Simulation summary

Al3BN4, 2D sheet / DFT (PBEsol) / electron affinity 2.5 eV
InAlAsSb (space group R3m), (11-20) surface, 4.4 Å film / DFT (PBE) / mean nearest-neighbour distance 2.543 Å / separation of the film's two opposite outermost atomic planes 2.844 Å / min. internuclear distance 2.451 Å
tetragonal LaAu2Si2 (space group I4/mmm, no. 139), silicon-site antimony, -1% (001) epitaxial strain, dopant fraction 1/10 / DFT (PBEsol) / substitution energy 0.6 eV
delta-TiN, (110) surface plane, 9.0 Å slab / DFT (PBE) / surface formation energy 2.6 J/m^2
rhombohedral ordered GaP0.4As0.6 (space group R3m, no. 160) / DFT (PBE) (remark: doubtful: it includes the strain energy of another functional's geometry) / formation energy per atom -0.4 eV atom⁻¹
GaVC2 (space group P63mc), (11-20) surface, 4.9 Å film / DFT (PBEsol) / calculated band gap 0.4 eV
Janus SnSSe, 2D sheet, 4 monolayers / HSE06@PBE / calculated min. direct gap 1.488 eV
K2Pb2Si2O7 (space group P-3), (10-10) surface, 14.9 Å film / MACE-MPA-0 (machine-learned potential) / surface formation energy 0.4 J/m^2
ordered ZrS1.5Se0.5, 2D sheet / DFT (PBEsol) / electron effective mass 0.41 m_e
3R-NbS2, 2D sheet, layer number N = 1 / rVV10 / electronic density of states near the Fermi level (within about 0.2 eV) 0.982 states/eV per atom
brookite TiO2 (space group Pbca, no. 61), (010) surface plane, 13.8 Å slab / DFT (PBEsol) / valence band maximum below the vacuum level 7.8 eV; vs expt.: TiO2 (phase not stated): ionisation energy 7.3 eV
cubic AuSb2 (space group Pa-3, no. 205) / DFT (PBE) / unit-cell parameter a 6.780 Å; vs expt.: a = 6.65 Å (C2 (pyrite type), diffraction)